Compound  Theory  Remark  Binding energy of the free neutral atom to the sheet (positive if bound) [eV]
an adatom of Ni on free-standing monolayer InSe  r2SCAN+rVV10  the same atoms are lower as another defect; not checked against measurements  2.15
Li adatom on free-standing monolayer h-BN  HSE  not checked against measurements  0.01
an adatom of Se on free-standing monolayer 1T-PtSe2  HSE  depends on the cell's size; not checked against measurements  1.65
W adatom on freestanding 1L-WS2 (2H, biaxial strain ε = +2%)  rev-vdW-DF2  the same atoms are lower as another defect; not checked against measurements  3.01
S adsorbed on free-standing monolayer 1T-ZrS2  r2SCAN+rVV10  not checked against measurements  2.35
Pd adsorbed on free-standing monolayer 1T-HfS2  r2SCAN+rVV10  not checked against measurements  3.68
an adatom of Ti on free-standing monolayer GeS (puckered)  HSE  the same atoms are lower as another defect; not checked against measurements  2.96
Y adsorbed on free-standing monolayer 1T-SnS2  HSE  depends on the cell's size; not checked against measurements  5.57
interstitial Ga inside the layer in free-standing monolayer GaS  HSE  the same atoms are lower as another defect; not checked against measurements  -0.88
W adsorbed on free-standing single-layer 2H-MoS2  rev-vdW-DF2  the same atoms are lower as another defect; not checked against measurements  3.07
adatom of H on free-standing monolayer WSe2 (2H) under 2% biaxial tension  rev-vdW-DF2  the same atoms are lower as another defect; not checked against measurements  0.50
single W atom adsorbed on the S side of free-standing 2H Janus WSSe monolayer  rev-vdW-DF2  the same atoms are lower as another defect; not checked against measurements  2.93
interstitial vanadium inside the layer in free-standing monolayer 2H-MoTe2  HSE  not checked against measurements  3.12
F adsorbed on free-standing monolayer 1T-SnSe2  r2SCAN+rVV10  the same atoms are lower as another defect; not checked against measurements  2.08
Ni adsorbed on free-standing monolayer 1T-HfSe2  HSE  not checked against measurements  2.76
in-layer Ga interstitial in free-standing GaTe monolayer  rev-vdW-DF2  the same atoms are lower as another defect; not checked against measurements  0.97
potassium adatom on free-standing single-layer phosphorene  rev-vdW-DF2  depends on the cell's size; a carrier spreads over the cell; not checked against measurements  1.89
single Cl atom adsorbed on a free-standing buckled antimonene monolayer  r2SCAN+rVV10  not checked against measurements  2.02
in-layer S interstitial in free-standing TiS3 monolayer  HSE  the same atoms are lower as another defect; not checked against measurements  0.43
an adatom of Ni on free-standing monolayer 2H-MoSe2  rev-vdW-DF2  not checked against measurements  3.02